Calculated properties

copper(II) metaarsenite (CuAs₂O₄) (#135)
functional: r²SCAN0
theoretical band-gap energy: 4.9 eV